Simulation summary

compound, theory, remark, electronic reaction energy [eV], reaction free energy with each gas at 1 bar (200 °C) [eV], reaction free energy with each gas at 1 bar (300 °C) [eV], reaction free energy with each gas at 1 bar (400 °C) [eV]
reaction 7/2 [AlH(CH3)2]2(g) + TiF4(g) → TiAl2(s) + 4 Al(CH3)2F(g) + AlH2(CH3)(g) + 5 CH4(g), r2SCAN+rVV10//rev-vdW-DF2, "this method missed its lab check, putting depositions too far uphill", -1.32, -4.65, -5.36, -6.06